Simulation summary

| Crystal | Symmetry | Case | Theory | Remark | Result |
|---|---|---|---|---|---|
| ZrTeSe₂ | Pm | - | LDA | - | electronic density of states near the Fermi level (within about 0.2 eV) 0.179 states/eV per atom |
| Sr4ZnSi3 | Pmm2 | - | r2SCAN | - | atomic volume 29 Å^3/atom |
| CaIr2In2 | I4/mmm | +3% uniaxial strain along [001] | r2SCAN | - | calculated band gap 0.0 eV |
| SnNiRe | P4̄3m | - | PET-OMat-S (machine-learned potential) | - | ΔH_f 0.5 eV atom⁻¹ |
| CoIn₄ | Ibam | on the lattice of Mg4Co | r2SCAN | doubtful | electronic density of states near the Fermi level (within about 0.2 eV) 0.418 states/eV per atom; spin polarisation near the Fermi level 0.13 %; largest local magnetic moment (spin contribution) 1.352 μB |
| NiIrCo₂ | P4/mmm | - | SOGGA11 | - | atomic volume 12 Å^3/atom |
| AuInBa₆ | I4/mmm | - | r²SCAN+rVV10 | - | atomic volume 49 Å^3/atom |
| Cd₃Sn₃Se₅Te | P3m1 | - | HSE06 | - | calculated band gap 0.0 eV |
| AuLiSe | Cmcm | - | r2SCAN | - | calculated smallest direct gap 1.707 eV |
| Hg₂Zn₂Cd₂S₃Se₃ | P1 | P1 order with 75% unlike pairs | MACE-MPA-0 (machine-learned potential) | - | Voigt–Reuss–Hill shear modulus 17.27 GPa; Young's modulus (Voigt–Reuss–Hill average) 46.27 GPa; highest zone-center phonon frequency of the computed cell 271.7 1/cm; ΔE vs. Cm order -9.639 meV/atom; VRH Poisson's ratio 0.339; v_L (polycrystal) 3.506 km s⁻¹ |
| NbTaSrBa₃O₉ | P3m1 | +1% biaxial strain in the (0001) plane | HSE06 | - | length of lattice vector a 5.997 Å; c-axis lattice parameter 7.579 Å; crystal density 6.453 g/cm^3; average nearest-neighbor distance 2.167 Å; d_min(Ba–first shell) 2.841 Å; maximum first-shell Ba–neighbour separation r_max 3.001 Å |
| lutetium sesquisulfide | R3̄m | -1% biaxial strain in the (0001) plane | rev-vdW-DF2 | - | calculated smallest direct gap 2.417 eV |
| Ti₂YLiO₆ | R3 | - | PBEsol | - | atomic volume 11 Å^3/atom |
| wurtzite cadmium(II) telluride | - | +4.5% shear strain between [0001] and [11-20] | HSE06 | - | average nearest-neighbor distance 2.835 Å; d_min(Te–first shell) 2.835 Å; maximum first-shell Te–neighbour separation r_max 2.848 Å |
| CaOF | C2/m | +3.6% biaxial strain in the (001) plane | PBEsol | doubtful: two programs disagree under PBEsol | hole effective mass m_h* harmonically averaged over directions 7.504 m0; strain energy E_s 11.35 meV/atom |
| Ca3Ag2In | P4/mmm | - | HSE06 | without LO-TO splitting | top zone-centre optical mode 177 1/cm |
| SnH₂F₂ | C2/c | at 4 GPa | rev-vdW-DF2 | - | atomic volume 10 Å^3/atom |
| dinickel boride | I4/mcm | +2.25% shear strain between [001] and [100] | PBEsol | - | electronic density of states near the Fermi level (within about 0.2 eV) 0.611 states/eV per atom; strain energy E_s 1.316 meV/atom; shearing stress 2.201 GPa |
| Pd₂BaSi₂ | P4/nmm | - | r2SCAN | without LO-TO splitting | top zone-centre optical mode 292 1/cm |
| MgHf₄C₂As | P6̄m2 | +1.6% uniaxial strain along [0001], other dimensions held | SevenNet-l3i5 (machine-learned potential) | - | strain energy E_s 1.644 meV/atom; uniaxial stress (tension positive) 1.890 GPa |
| VWO₄ | I4₁md | +1.5% uniaxial strain along [100] | r2SCAN | - | c-axis lattice parameter 5.579 Å; crystal density 7.837 g/cm^3; average nearest-neighbor distance 1.938 Å; d_min(V–first shell) 1.877 Å; maximum first-shell V–neighbour separation r_max 2.149 Å; ⟨ε_⊥⟩ -0.336 % |
| Al₇Co₂Nb₂Ta | Cm | - | r2SCAN | - | length of lattice vector a 13.48 Å; unit-cell edge length b 5.406 Å; c-axis lattice parameter 4.897 Å; crystal density 6.280 g/cm^3; average nearest-neighbor distance 2.633 Å; angle between the a and c axes of the conventional cell 93.56 degrees |
| SnSb₄Se₇ | P3̄m1 | - | r²SCAN+rVV10 | - | atomic volume 27 Å^3/atom |
| ordered GeS₀.₄Se₁.₆ | C2/m | - | rev-vdW-DF2 | - | atomic volume 22 Å^3/atom |